First-principles data

Cu2ZrS3, neutral Cu-on-S antisite (next to 3 Cu and 1 Zr) in a sheet, 36-atom cell by r2SCAN+D3(BJ) => total spin moment per cell 1 Bohr magnetons, largest atomic spin magnetic moment 0.194 Bohr magnetons